First-principles data

trigonal AlGaN2 (P3m1), neutral nitrogen-on-aluminum antisite defect (N_Al), 36-atom cell / DFT-LDA / mean outward shift of the defect site's first shell of neighbours 0.071 Å / largest shift of a host atom 0.191 Å
trigonal HfSnSSe3 (P3m1), substitutional bromine on the selenium site (Br_Se) (site 2 of 3), 8.33% Br / WC (remark: doubtful) / net spin moment of the cell 0.005 μB / largest spin moment on one atom 0.001 μB
orthorhombic SnGeO4 (Cmmm) / r2SCAN meta-GGA / theoretical band gap 1.67 eV
HfSTe (P3m1), sheet, 3 layers / PBE+D3(BJ) / density of states within about 0.2 eV of the Fermi level 0.223 states/eV per atom
trigonal ScGe2SbTe5 (P3m1), neutral antimony vacancy defect (Vac_Sb), 36-atom cell / rVV10 / theoretical widest gap near the Fermi level 0.559 eV / theoretical gap between filled and empty levels 0.000 eV
tetragonal RhCuAl6 (P4/mmm), substitutional iron on the aluminum site (Fe_Al) (next to 9 Al and 4 Rh), 1 in 24 / r2SCAN meta-GGA / spin polarisation near the Fermi level -1.92 % / net spin moment of the cell 3.092 μB / largest spin moment on one atom 2.886 μB
(001) monoclinic Al2Cu surface (C2/m), 18.0 Å film / r2SCAN+rVV10 (remark: doubtful: it includes the strain energy of another functional's geometry) / surface energy 0.99 J/m2
cubic Mo6GaSb (Pm-3), neutral molybdenum-on-gallium antisite defect (Mo_Ga), 32-atom cell / DFT (PBE) / mean outward shift of the defect site's first shell of neighbours 0.009 Å / largest shift of a host atom 0.025 Å
(11-20) trigonal BaCd2CTe surface (P3m1), 6.6 Å film / DFT (PBE) / mean distance to the nearest neighbour 2.466 Å / distance between the film's outermost nuclei 5.654 Å / shortest distance between two atoms 2.158 Å
trigonal TiSnS4 (P-3m1), substitutional phosphorus on the sulfur site (P_S) (next to 3 Ti), under -1.2% of biaxial strain in the (0001) plane, 1 in 16 / PBE+D3(BJ) / lattice constant a 3.488 Å / lattice constant c 11.15 Å / mean distance from the doped site to its 3 nearest neighbours 2.461 Å / change in volume per atom -2.304 %
2H-PbI2, 2D form, 3 layers / r2SCAN+D3(BJ) / ionization energy 6.54 eV
cubic ZnTe, neutral zinc interstitial (Zn_i), 32-atom cell / DFT (PBE) / largest shift of a host atom 0.088 Å
(110) zinc blende SnC surface, 8.9 Å film, hydrogen-capped / PBE+D3 (remark: doubtful: it includes the strain energy of another functional's geometry) / surface energy relative to the bulk and H2 molecules -0.102 J/m²
orthorhombic Ti2HfSnS8 (C222) / optB88-vdW (remark: doubtful: the gap is so narrow that the bands may be inverted) / mean electron effective mass 0.38 m_e
ScAgSn (P-62m) / r2SCAN+SOC / density of states within about 0.4 eV of the Fermi level 0.254 states/eV per atom
inverse Heusler Mn2RuSi / DFT-LDA (remark: doubtful) / density of states within about 0.2 eV of the Fermi level 0.348 states/eV per atom / mean Fermi velocity 2.293 10⁵ m/s / spin polarisation near the Fermi level 79.14 % / largest spin moment on one atom 2.479 μB